DFT-r2SCAN run on Pt2Cu5Ge (space group Pbam) finished: a = 5.292 angstrom, unit cell dimension b = 10.55 angstrom, cell length c = 3.694 angstrom
PET-MAD-S 1.6 (machine-learned potential) run on IrIn6 (space group P4/mmm), germanium on the indium site (site 1 of 3), 1/24 substitution finished: energy of substitution = 0.30 eV
DFT-HSE06 run on RhNiSi2 (space group P4mm), cobalt on the nickel site, 25% Co substitution finished: density of states within about 0.4 eV of the Fermi energy = 0.351 states/eV per atom
optPBE-vdW run on SmTlS2 (space group R-3m), bismuth on the samarium site, 1/7 substitution finished: density of states within about 0.4 eV of the Fermi energy = 1.205 states/eV per atom, spin polarisation near the Fermi level = 88.69 %, total spin magnetic moment of the cell = 30.33 μB, largest atomic spin magnetic moment = 5.145 μB
HSEsol run on ZnSe (space group R3m), (11-20) facet, film thickness 8.0 Å finished: computed VBM–CBM gap = 2.98 eV; vs measured: bulk ZnSe (cubic, F-43m): band gap = 2.8 eV
DFT-HSE06 run on NiAg2Cu4 (space group Cm) finished: average volume per atom = 13.4 Å^3/atom
PET-OMat-S (machine-learned potential) run on BaCaPdAg (space group C2) finished: average volume per atom = 30.0 Å^3/atom
DFT (LDA) run on CoSn2 (space group I4/mcm) finished: density of states within about 0.2 eV of the Fermi energy = 0.483 states/eV per atom
DFT-PBEsol run on InGaSe3 (space group Cc), neutral vacant selenium site (next to 1 Ga and 1 In), pure-element reservoirs, 30-atom supercell finished: defect formation enthalpy ΔHf = 1.17 eV
DFT-PBEsol run on Sr2YS3 (space group P-3m1), (11-20) facet, film thickness 8.1 Å finished: work function φ = 2.29 eV
DFT-HSE06 run on Zr3SeS (space group Cmcm) finished: average volume per atom = 20.9 Å^3/atom
DFT-PBEsol run on ScZr2PdCu2Al3 (space group Amm2), indium on the palladium site, 1/4 substitution finished: energy of substitution = 2.33 eV
DFT-HSE06 run on Mg2Cd3S3Se2 (space group R3m), (11-20) facet, film thickness 6.2 Å finished: surface energy per unit area = 0.44 J m-2
DFT-PBEsol run on FeIr2Ni8 (space group C2/m) finished: longitudinal sound speed in the polycrystalline material = 5.643 km/s, transverse sound velocity vt of the polycrystalline aggregate = 3.001 km/s, Debye temperature derived from elastic moduli = 446.0 K
DFT-HSE06 run on CaRhGeSi2 (space group I4mm), (100) facet, film thickness 4.2 Å finished: computed VBM–CBM gap = 0.00 eV
DFT-PBEsol run on orthorhombic ZnSiN2, magnesium on the zinc site, 1/8 substitution finished: computed largest gap near EF = 3.412 eV, computed E_LUMO − E_HOMO = 3.412 eV